{"formula": "wurtzite AlN", "sg": "P63mc", "case": "Pd on Al's site, charge -2, spin 1/2, about Cs symmetry, nucleus: N with 3 Al at 1.82 Å and 1 Pd at 2.15 Å, 2.15 Å from the atom with the most spin", "xc": "HSE06", "isotropic ¹⁴N hfcc [MHz]": 13.7, "¹⁴N anisotropic hyperfine constant b (A∥ = a + 2b) [MHz]": 5.42, "¹⁴N nuclear quadrupole coupling constant [MHz]": 1.43, "asymmetry parameter η": 0.01, "site spin magnetisation (Voronoi-cell integration) [electrons]": 0.102, "s-projected spin magnetization within the atom's PAW sphere [electrons]": 0.006}